Simulation summary

| formula | functional | result |
|---|---|---|
| Ni(100)/CaH2(100) interface | r²SCAN+rVV10 | d_min (film–substrate) 1.63 Å; potential step due to the interface dipole 2.19 eV |
| PtS(101)/Cs2ZrCl6(110) interface | r²SCAN+rVV10 | work of separation 0.275 J m-2; d_min (film–substrate) 2.63 Å; potential step due to the interface dipole 0.687 eV |
| PtAs2(110)/Mg2Sn(110) interface | r²SCAN+rVV10 with HSE06 band edges | CBM of PtAs2 relative to Mg2Sn 0.158 eV |
| Ir(111) on CdF2(111) | r²SCAN+rVV10 | equilibrium interface separation deq 2.13 Å |